Formula, Case, Theory, Remark, Activation barrier relative to the adsorbed state [eV]
clean TiN(100), "reaction ZrCp(NMe2)3 → Zr(C5H5)(NMe2)2* + NMe2* (ZrCp(NMe2)3 = (cyclopentadienyl)tris(dimethylamido)zirconium) at a full inhibitor layer of butanethiol (bound by BuSH → C4H9S* + ½ H2; 5.6 per nm²), less one molecule per cell,, 1.78 nm² of surface per supercell", rev-vdW-DF2//r2SCAN+rVV10, "not checked against measurements; from a constrained structure, not a true saddle; its electronic state is in doubt; the inhibitors move aside, over an unknown barrier; the reference layer relaxed to a lower form", 5.73